Calculated properties

Si3≡Si• dangling bond near the HfSiO4/Si(001) interface, 0.5 Å into the Si from interface 2, the lower (001) face of Si against HfSiO4, total charge 0, reaction: Si-H + H2O → Si-OH + H2 / r²SCAN (remark: one path at one site in one model; not checked against measurements) / forward barrier 1.29 eV / reverse barrier 1.74 eV / reaction energy (final less initial state) -0.45 eV
normal Si-O bond close to the Si(001)/SiO2 interface, 0.7 Å into the amorphous SiO2 from interface 1, total charge 0, reaction: Si-O + NH3 → Si-NH2 + H-O / HSE06 (remark: one path at one site in one model; the bonds that change differ from those named; not checked against measurements) / forward barrier 2.45 eV / reverse barrier 0.74 eV / reaction energy (final less initial state) 1.72 eV
Si3≡Si• dangling bond near the HfO2/Si(001) interface, 0.7 Å into the Si from interface 2, the lower (001) face of Si against HfO2, total charge 0, reaction: Si-H + NH3 → Si-NH2 + H2 / RPBE (remark: one path at one site in one model; an end point may not be fully relaxed; more than one step, with one saddle converged; not checked against measurements) / forward barrier 1.05 eV
near-interface V_O, monoclinic HfO2(001) on amorphous SiO2, 2.2 Å into the amorphous SiO2 from interface 1, total charge 0, reaction: among the atoms of Si-Si + NH3, a step that breaks Si-Si and N-H and forms Hf-O, Hf-N, Hf-O, Si-O and Si-H / RPBE (remark: one path at one site in one model; a more direct path may be much lower; not checked against measurements) / forward barrier 0.87 eV / reverse barrier 2.51 eV
V_O near the interface of SiO2 on Si0.75Ge0.25(001), Si0.75Ge0.25 lattice-matched in plane to Si, 2.0 Å into the amorphous SiO2 from interface 1, total charge 0, reaction: Si-Si + NH3 → Si-NH2 + H-Si / RPBE (remark: one path at one site in one model; an end point may not be fully relaxed; may include a change elsewhere in the stack; more than one step, with one saddle converged; not checked against measurements) / forward barrier 0.96 eV